Simulation summary

With r²SCAN+rVV10, we obtain for Bi2Tl2BaSe2 [#166] a ρ_calc of 7.76 g/cm³, a ΔE vs. competing phases of 25 meV/atom, an E_coh of 3.33 eV/atom and a total density of states (TDOS) at E_F of 0.01 per eV per atom.
With r²SCAN+rVV10, we obtain for Ac2O2Te [#139] a m*_DOS,e of 0.48 m_0, a smallest principal value of the conduction-band effective mass tensor of 0.34 m_0, an effective electron mass m_n* in the direction of largest mass of 1.17 m_0, an interband spacing to the next-higher band at the electron band edge of 0.40 eV, a DOS effective mass m_d* for holes of 4.06 m_0 and a hole effective mass in the lightest direction of 0.44 m_0.